Computed values

* a C dangling bond (backed by three Si) near the interface of SiO2 on the polar faces of 4H-SiC, 0.8 Å into the 4H-SiC from interface 2, the C face, (000-1), of 4H-SiC against SiO2, total charge +1, reaction: among the atoms of C-H + H in a bond of the channel, a step that breaks C-H and Si-H and forms C-H and C-Si: HISS + transition-state theory with a kT/h prefactor (remark: one path at one site in one model; a more direct path may be much lower; the products have a lower arrangement; the same calculation in HSE06 missed its lab check) log10 of the zero-point-corrected reverse rate per second (at 125 °C) 2.0, log10 of the zero-point-corrected reverse rate per second (at 400 °C) 6.7